compound  case  theory  energy cost of deforming the surface to its adsorbed geometry [eV]  adsorbate deformation energy [eV]  interaction energy of the deformed adsorbate and surface [eV]  nonlocal vdW term of the adsorption energy [eV]
Si(OEt)4 adsorbed on Si(111), with one H on each top Si atom  adsorbed without dissociation, 0.87/nm²  r2SCAN+rVV10  0.01  0.02  -0.56  -0.45
AlMe2Cl on clean InP(110)  adsorbed without dissociation, 0.68/nm²  r2SCAN+rVV10  0.29  0.78  -2.94  -0.35